Computed values

HSE run on MgPt5Ag2 in I4/mmm, (100) facet, film thickness 3.9 Å finished: WF = 4.84 eV
GGA-PBEsol run on Ta4NbV3C8 in Pmm2, P substitutional on C (site 4 of 6), 1 of 16 replaced finished: ΔE_sub = 1.80 eV
HSE12s run on Fe4Pt2Pd3 in C2/m, (001) surface, 15.3 Å film finished: theoretical bandgap energy = 0.00 eV
HSE run on Ag4Si2SeSTe4 in Cm finished: average distance between Se and its 4 nearest neighbours = 2.555 Å, average distance between S and its 4 nearest neighbours = 2.446 Å
r²SCAN run on MnGaGe in P4/nmm, In substitutional on Ge, 1 of 8 replaced finished: DOS within ~0.4 eV of EF = 0.438 states/eV per atom, spin polarization ratio near the Fermi energy = -25.83 %, maximum spin magnetic moment on a single atom = 3.505 Bohr magnetons
GGA-PBEsol run on WTaMoRu5 in Cm finished: longitudinal sound velocity vl (polycrystalline) = 5.797 km/s, isotropic aggregate VS = 2.974 km/s, elastic-constant Debye temperature TD = 407.6 K
RPA@r2SCAN run on TaNbS4 in Pm (remark: doubtful: the cells may differ in a second way, such as a distortion that only some of them made, so their differences needn't come from the stated change) finished: energy of mixing ΔE_mix (reference states: TaS2 and NbS2, both in space group R3m) = -1.781 meV per atom
r2SCANh run on Cd3Hg3S4Se2 in P3m1, neutral S vacancy (site 1 of 4), 36-atom supercell finished: theoretical electronic gap between occupied and empty levels = 1.024 eV
r2SCAN+SOC run on BaPt4In6 in I-42m finished: formation energy from the elements = -0.65 eV per atom
HSE run on In7AlSb8 in Amm2, neutral interstitial Al, 32-atom supercell, referenced to the pure elements (remark: doubtful: it includes the strain energy of another functional's geometry) finished: formation energy = 2.38 eV
v2-sregTM run on Ag2AuIn in Fm-3m finished: theoretical bandgap energy = 0.00 eV
r²SCAN run on HfZr2Co in Cmc21 finished: volume per atom = 19.6 Å³ per atom
HSE12s run on HfCoAl2 in P4/mmm, Ta substitutional on Hf, 1 of 8 replaced (remark: doubtful) finished: net spin magnetization integrated over the cell = 14.55 Bohr magnetons
r²SCAN run on YSc2S3 in P-3m1, (10-10) facet, film thickness 9.6 Å finished: DOS within ~0.2 eV of EF = 0.570 states/eV per atom
optB86b-vdW run on ZrSSe in P2/m, sheet, 4 layers finished: CBM depth below vacuum = 5.52 eV
optB88-vdW run on Ca2PdAu, (110) slab, thickness ≈ 10 Å, Sc substituted for the outermost Ca finished: WF = 3.70 eV
GGA-PBEsol run on Mg3Cd2Zn3O8 in Cm, Cl substitutional on O (site 4 of 8), 1 of 16 replaced finished: ΔE_sub = 2.70 eV
r2SCAN+rVV10 run on WMoSe2Te2 in P-3m1, V substituting for W, 1 in 6 (remark: doubtful) finished: net spin magnetization integrated over the cell = 0.248 Bohr magnetons, maximum spin magnetic moment on a single atom = 0.285 Bohr magnetons
PET-OMat-S (machine-learned potential) run on Hf2ZrCo3 in P4/mmm, Ir substitutional on Co (14-fold site), 1 of 12 replaced finished: ΔE_sub = -1.14 eV
DFT-LDA run on L12 TiAl3 in Pm-3m, Ni substituting for Ti, 25% Ni finished: DOS within ~0.4 eV of EF = 0.448 states/eV per atom
rev-vdW-DF2 run on HfSTe in P2/m finished: volume per atom = 26.1 Å³ per atom
M08-SO run on ZnSnSb2 in I-42d finished: theoretical largest spacing between adjacent energy levels near the Fermi level = 2.011 eV, theoretical electronic gap between occupied and empty levels = 2.011 eV; vs experimental value: band gap 0.4 eV (chalcopyrite, 298 K)
PET-OMat-S (machine-learned potential) run on Cu2NiSiO5 in C2/m finished: G_VRH = 43.09 GPa, E_VRH = 114.9 GPa, Poisson's ratio from the Hill-averaged bulk and shear moduli = 0.333, longitudinal sound velocity vl (polycrystalline) = 6.075 km/s, isotropic aggregate VS = 3.038 km/s, elastic-constant Debye temperature TD = 448.1 K
GGA-PBEsol run on FeNbGe2 in P4/nmm, (100) facet, film thickness 7.2 Å finished: WF = 4.44 eV